| compound | space group | system | method | result | expt. |
|---|---|---|---|---|---|
| C49 ZrSi2 | - | - | DFT (r2SCAN) | formation energy -0.66 eV/atom | formation enthalpy -162 kJ/mol, or -0.559 eV/atom |
| Li3SnGe2 | Cmmm | - | rev-vdW-DF2 | cell volume per atom 17.4 A^3/atom | - |
| Sb2TeSe2 | P-3m1, No. 164 | temperature: 600, bands: hse06, carriers: holes, doping: 19 | strained cells' stresses (r²SCAN+rVV10) | longitudinal elastic modulus (AMSET input) 56 GPa | - |
| Bi3NaS5 | C2/c, No. 15 | - | r²SCAN+rVV10 | modulus of rigidity 25 GPa; E 62 GPa | - |
| ordered Mg0.5Zn0.5O | Pnma, No. 62 | - | r²SCAN+rVV10 | magnetization M 0.00 μB per atom | - |
| NbS3-I | P-1, No. 2 | - | G0W0@r²SCAN, with spin-orbit coupling where it matters, at 300 K | DOS mass of electrons m_de from G0W0 quasiparticle bands 1.22 m_0 | - |
| Bi2Na | Cmmm, No. 65 | - | r²SCAN+rVV10 | cell volume per atom 29.1 A^3/atom | - |
| ordered CuIn0.5Ga0.5O2 | P-3m1, No. 164 | - | r²SCAN+rVV10 | bulk elastic modulus 157 GPa | - |
| Ta2BeO6 | P42/mnm, No. 136 | - | DFT (r2SCAN) | formation energy -2.88 eV/atom | - |
| IrTe3 | Im-3 | (110) surface | r²SCAN+rVV10 | surface energy 0.07 J m-2 | - |
| ZrTe2S | P21/m, No. 11 | - | r²SCAN+D4, from the optical spectrum | intraband plasma energy ħω_p 1.90 eV | - |
| WAs2Te2 | R3m | (11-20) surface | r²SCAN+rVV10 | surface energy 1.03 J m-2 | - |
| NbCrO4 | C2/m, No. 12 | - | derived from displacements and Berry phases for the dielectric response (r²SCAN+U) | wavenumber of the lowest infrared-active vibration 177 cm⁻¹ | - |
| CdAg2SiTeS3 | Cm, No. 8 | - | a thermal average over PBEsol's bands (fitted to HSE06's, with spin-orbit coupling) | HSE06 hole conductivity mass m*_cond 0.860 m_0 | - |
| WNb2Zr | Fm-3m, No. 225 | - | DFT (PBEsol) | bulk elastic modulus 184 GPa | - |
| Ru2Ba4O9 | P63/mmc, No. 194 | - | DFT (r2SCAN) | cell volume per atom 16.8 A^3/atom | - |
| CoVB | P-62m, No. 189 | - | DFT (PBEsol) | bulk elastic modulus 293 GPa | - |
| Sc3ZrTc8 | P3m1 | - | anisotropic Eliashberg theory in r²SCAN | anisotropic Eliashberg T_c (r2SCAN) 24.1 K | - |
| Nb2TiC3 | P-3m1, No. 164 | (10-12) surface plane | DFT (r2SCAN) | work function 3.65 eV | - |
| Ag2InBTe4 | I-4 | (100) surface | DFT (r2SCAN) | surface energy 0.42 J m-2 | - |
| WYB4 | Cmmm, No. 65 | - | DFT (r2SCAN) | modulus of rigidity 204 GPa; E 471 GPa | - |
| Hf6AlO9N3 | R3, No. 146 | - | DFT (r2SCAN) | modulus of rigidity 91 GPa; E 240 GPa | - |
| BeTiGe | P63/mmc, No. 194 | - | phonons alone in r²SCAN, at 300 K | r2SCAN electron mean free path at 300 K 15.6 nm | - |
| NaLi3Cu2Sn2 | P3m1 | - | DFT (r2SCAN) | modulus of rigidity 17 GPa; E 44 GPa | - |